DFT results

The band of the torsion of OH bonded to Si (mixed with the C-O stretch of O bonded to Al and C; the lower in wavenumber of 2 such; one mode per cell) at the reacting site after the step O-SiMe3* + AlMe2(OiPr) → O-AlMe(OiPr)* + SiMe4 (earlier: SiMe3(NMe2) binds at O-H and loses NMe2 as HNMe2) on α-cristobalite SiO2(101) slab bearing 4.9 single silanols (≡Si-OH) per square nanometer of surface (1.6 nm² supercell) was studied in rev-vdW-DF2 (remark: such values missed their lab check in r2SCAN+rVV10; the product may have lower forms), where its harmonic vibrational frequency equals 935 1/cm. Within r2SCAN+rVV10, the band of the symmetric W-F stretch of F bonded to Ru and W (one mode per cell) at the reacting site before the step WF5* → WF4* + F* (earlier: WF6 dissociates at its bond to F) on clean Ru(0001) (1.0 nm² supercell) (remark: such values missed their lab check in r2SCAN+rVV10) is found to have a harmonic vibrational frequency of 530 1/cm. The aluminum–silicon complex (Al_Hf–Si_Hf) in ferroelectric orthorhombic hafnium oxide (charge -1, C1 symmetry, local vibrational mode: the 3rd highest of 3) was studied in r2SCAN meta-GGA (remark: its lab check passed, but had no case like this; may lie within the host's longitudinal optical band), where its harmonic frequency equals 833 1/cm, its harmonic frequency with the defect's ²⁸Si replaced by ³⁰Si equals 822 1/cm and its harmonic vibrational frequency with ¹⁸O substituted for ¹⁶O at an O site 1.67 Å from the defect Si atom equals 820 1/cm. The band of the bend of SiH bonded to Ge and two Si (2 modes per cell) at the reacting site after the step Ge2H6(g) → Ge2H5* + H* (at the two atoms of one dimer (bare Si and bare Ge)) on bare silicon (001) surface with a 2×1 reconstruction (2.4 nm² supercell) was studied in GGA-PBEsol (remark: the product may have lower forms), where its intensity-weighted average harmonic wavenumber equals 581 1/cm. A loss peak (mostly the O-H stretch of OH bonded to Ga) in the infrared difference spectrum (after less before, reacting groups only, field normal to the surface, 20 cm-1 line width) of the step O-H* + O-SiMe2(NMe2)* → (O)2SiMe2* + HNMe2 (earlier: SiMe2(NMe2)2 binds at O-H and loses NMe2 as HNMe2) on amorphous InGaZnO4 with 6.9 OH per nm² (1.2 nm² cell) was studied in r2SCAN+rVV10 (remark: such values missed their lab check in r2SCAN+rVV10; one small patch, and a learned potential made the glass; the product may have lower forms), where its harmonic vibrational frequency equals 3785 1/cm.